A neutral vacancy on the silicon sublattice (12-fold site) in Mn6B2Si (space group Immm, orthorhombic) (36-atom supercell) was studied in DFT (PBEsol) (remark: doubtful), where its density of states within about 0.4 eV of the Fermi energy equals 0.961 states/eV per atom, its spin polarization P close to the Fermi level equals -2.56 %, its total spin magnetic moment of the cell equals 0.428 Bohr magnetons and its maximum local spin moment equals 1.219 Bohr magnetons.
La6P5S (space group C2/m) was studied in DFT (PBEsol), where its density of states within about 0.4 eV of the Fermi energy equals 0.208 states/eV per atom.
Within r2SCAN meta-GGA, Cu3AsS4 (space group P-43m, cubic) is found to have a density of states within about 0.4 eV of the Fermi energy of 0.347 states/eV per atom.
A neutral vacancy on the nickel sublattice in TiRh2Ni (space group P4/mmm, tetragonal) (32-atom supercell) was studied in HISS, where its density of states within about 0.4 eV of the Fermi energy equals 0.594 states/eV per atom.
Within HSE06 hybrid DFT, zinc substituting for iron (site 3 of 3) in MnFe3B4 (space group Pmm2, orthorhombic) (1 out of 12) is found to have a density of states within about 0.4 eV of the Fermi energy of 0.232 states/eV per atom, a spin polarization P close to the Fermi level of -29.70 %, a total spin magnetic moment of the cell of 33.55 Bohr magnetons and a maximum local spin moment of 2.772 Bohr magnetons.
Within HSE06 hybrid DFT, a neutral vacancy on the iridium sublattice in SrIrIn6 (space group Pmma, orthorhombic) (32-atom supercell) is found to have a density of states within about 0.4 eV of the Fermi energy of 0.320 states/eV per atom.
MgMo2Ni2Rh (space group I4mm, tetragonal) was studied in r2SCAN meta-GGA, where its density of states within about 0.4 eV of the Fermi energy equals 0.692 states/eV per atom.
Ti substituting for Ir in MoIr3 (space group P63/mmc) (1 in 18) was studied in HSE12s+SOC, where its density of states within about 0.4 eV of the Fermi energy equals 0.557 states/eV per atom.